Calculated properties

When cubic TaNb₆Ga (2 1 1) (Pm3̄) is calculated with r2SCAN, the work function is 3.88 eV.
When α-thorium disilicide (1 1 0) is calculated with PBEsol, the work function is 3.79 eV.
We ran r2SCAN on tetragonal NaLa₂Rh₃PdGe₃ (1 1 2) (P4̄m2) and found that its work function is 3.42 eV.
We ran r2SCAN on tetragonal CeCu₂Ge₂ (1 0 3) (I4/mmm) and found that its work function is 3.93 eV.
When orthorhombic Ba₂MgAl₇ (1 0 1) (C222) is calculated with r²SCAN+rVV10, the work function is 3.58 eV.
We ran r²SCAN+rVV10 on tetragonal ErAsSe (0 0 1) (P4/nmm) and found that its work function is 5.91 eV.
When orthorhombic Sr₂InGe₃ (2 1 1) (Pnma) is calculated with r2SCAN, the work function is 3.57 eV.
We ran r2SCAN on trigonal Ti₈Hg₄CN₃ (101̄2) (P3̄m1) and found that its work function is 3.69 eV.
When orthorhombic Cu₂Au₅Al (0 4 1) (Pbam) is calculated with r2SCAN, the work function is 4.98 eV.
When the (100) surface of CaRhIn (Pnma) is calculated with r²SCAN+rVV10, the work function is 2.85 eV.
We ran PBEsol on rhombohedral Zr₂VAl₃ (022̄1) (R3̄m) and found that its work function is 3.87 eV.
We ran r2SCAN on tetragonal CaCu₄Sn₂ (1 0 0) (I4/mcm) and found that its work function is 3.35 eV.
We ran r2SCAN on tetragonal Hf₄TaRu₅ (1 1 1) (P4/mmm) and found that its work function is 4.25 eV.
We ran r²SCAN+rVV10 on the (100) surface of Heusler Ru2TaGa (Fm-3m) and found that its work function is 3.67 eV.
We ran r2SCAN on tetragonal La₅RuTe₄ (0 0 1) (I4/m) and found that its work function is 3.15 eV.
When the (111) surface of BiThTe (P4/nmm) is calculated with r2SCAN, the work function is 3.39 eV.
When trigonal GdAl₂Si₂ (0001) (P3̄m1) is calculated with r2SCAN, the work function is 4.21 eV.
When the (11-20) surface of Fe4RhGa2 (R-3m) is calculated with r2SCAN, the work function is 4.69 eV.
We ran PBEsol on the (130) surface of ThGe2 (Cmmm) and found that its work function is 4.00 eV.
When tetragonal CeThCN (1 1 0) (P4/mmm) is calculated with r2SCAN, the work function is 2.04 eV.
When the (112) surface of ZrPdSi (Pnma) is calculated with PBEsol, the work function is 4.28 eV.
When monoclinic TaNb₅C₆ (1 3 1) (C2/m) is calculated with r2SCAN, the work function is 3.62 eV.
We ran r²SCAN+rVV10 on L21 Ru₂FeSi (3 3 1) and found that its work function is 4.63 eV.
We ran r2SCAN on T1-pentamolybdenum trisilicide (2 1 0) and found that its work function is 4.51 eV.